CoPtO2 (R-3m) by RPBE (remark: not checked against measurements) -> total Fermi surface area, summed over both spins 13.5 Å⁻², average carrier speed at the Fermi level 8.39 ×10⁵ m/s, Fermi-level DOS per atom 0.121 states/(eV atom)